DFT results

r2SCAN predicts that the (110) facet of LaMgZn2 [Fm-3m, no. 225] (top layer LaMgZn2, then LaMgZn2) has a surface relaxation Δz of the outer La atoms (relative to the slab center, outward positive) of 0.02 Å, a surface relaxation Δz of the outer Mg atoms (relative to the slab center, outward positive) of -0.11 Å and a surface relaxation Δz of the outer Zn atoms (relative to the slab center, outward positive) of 0.09 Å.